Calculated properties

ZrTiCr₂SnGe (Pmc2₁, No. 26), u: 4.1, j: 0.6, double counting: fixed, bands: pbesol, kelvin: 600 by PBEsol+DMFT at 600 K with U = 4.1 eV, J = 0.6 eV and a fixed double counting, paramagnetic => band gap of the paramagnetic state from DMFT 0.0 eV, DMFT mass enhancement 1.97, γ per formula unit (DMFT) 31.3 mJ/(mol K²), maximum persistent local moment μ_loc (one Cartesian component, paramagnetic DMFT) 1.37 Bohr magnetons, largest equal-time local moment ⟨m_z²⟩^(1/2) from dynamical mean-field theory (DMFT) 2.47 Bohr magnetons
zirconium tantalum oxide ZrTa₂O₇ (Cm, No. 8) by r2SCAN meta-GGA => density 6.62 g/cm^3, energy above the convex hull of competing phases 39 meV atom⁻¹, E_coh 7.40 eV per atom
MgZn₂FeSn₂O₈ (P222₁, No. 17) by r2SCAN+U => formation energy -1.99 eV per atom
copper zinc manganese oxide Cu₂ZnMn₃O₈ (P4₃32, No. 212) by r2SCAN+rVV10 => modulus of rigidity 64 GPa, modulus of elasticity 171 GPa
α-MoSi2 (I4/mmm), (103) surface by DFT (PBEsol) => work function 4.63 eV [measured: MoSi2 (I4/mmm): work function 4.73 eV]
intermetallic Cr₅CoGa₃ (P4/nmm, No. 129) by r2SCAN meta-GGA => modulus of rigidity 82 GPa, modulus of elasticity 195 GPa
zirconium tin sulfide Zr₂SnS₆ (P3̄1m, No. 162) by r2SCAN+rVV10 => magnetic moment 0.00 μB per atom
Ti₉PbSi₂C₆ (P3̄m1, No. 164) by r2SCAN meta-GGA => density 5.62 g/cm^3, energy above the convex hull of competing phases 21 meV atom⁻¹, E_coh 6.43 eV per atom, DOS at the Fermi level 0.38 per eV per atom
YCr2ZrO6 (P21) by r2SCAN meta-GGA => energy gain of the most stable altermagnetic configuration over the lowest non-altermagnetic one -10.2 meV per magnetic atom
Mn2SnGe (Cmcm) by r2SCAN meta-GGA => magnetic moment 0.00 μB per atom
zirconium aluminum antimonide Zr₂AlSb₂ (P4̄c2, No. 116) by r2SCAN+rVV10 => volume per atom 24.9 Å3/atom
intermetallic Nb₂Mn₂Al (C2/m, No. 12) by r2SCAN meta-GGA => density 6.99 g/cm^3, energy above the convex hull of competing phases 5 meV atom⁻¹, E_coh 4.80 eV per atom, DOS at the Fermi level 0.63 per eV per atom